Simulation summary

crystal	space group	system	theory	remark	a_iso(⁹¹Zr) [MHz]
m-ZrO2	-	H–F defect pair (H_i–F_i), charge -1, spin 1/2, about C1 symmetry, nucleus: Zr with 7 O at 2.06 to 2.28 Å, 3.34 Å from the atom with the most spin	DD-PBE0 on HSE06 geometries	hardly checked against measurements for such a metal; this charge is never the stable one; much of the isotropic part may be the PAW potential's error; the isotropic part is numerically unsure by about 3 MHz; the orbital term is left out, and may be large; the isotropic part lacks core polarization	7.26
ordered Hf0.5Zr0.5O2	Pc	oxygen divacancy (V_O–V_O), polar orthorhombic phase, Hf and Zr in alternate (001) planes, charge -1, spin 1/2, on the O site with 2 Hf and 2 Zr at a mean 2.19 Å and the O site with 2 Hf and 2 Zr at a mean 2.19 Å, about C1 symmetry, nucleus: Zr with 6 O at 2.07 to 2.24 Å, 3.4 Å from the atom with the most spin	PBEsol on HSE06 geometries	hardly checked against measurements for such a metal; this charge is never the stable one; much of the isotropic part may be the PAW potential's error; the isotropic part is numerically unsure by about 3 MHz; the orbital term is left out, and may be large; the isotropic part lacks core polarization	10.1